Computed values

PET-MAD-S 1.6+D3(BJ) (machine-learned potential) predicts that ScHBrI (space group P6$_3$mc) has an elastic constant C44 of 9.16 GPa and a Poisson's ratio (Hill average) of 0.235.